Simulation summary

Crystal & Symmetry & measured & Functional & Normalized volume derivative of the magnetic moment, (V/M)(dM/dV) & Modulus of hydrostatic compression [GPa] \\
\hline
hexagonal Ni6GaSn & P-6m2 & - & r2SCAN & 3.89 & 190 \\
monoclinic MnPt5 & C2/m & - & r2SCAN & 0.40 & 236 \\
hexagonal LaY2Co6 & P6/mmm & - & r2SCAN & 0.88 & 96.4 \\
WPd6Al & P4/mmm & - & r2SCAN & 11.0 & 206 \\
monoclinic vanadium ditelluride & C2/m & - & r²SCAN+rVV10 & 0.64 & 34.6 \\
Y2Co5B4 & Fmmm & - & r2SCAN & 8.72 & 190 \\
CuZnCr4Se8 & F-43m & - & r2SCAN & 0.54 & 78.7 \\
hexagonal barium cuprate & P63/mmc & BaCuO2 (Im-3m): bulk modulus 114 GPa & r2SCAN & 0.10 & 50.7 \\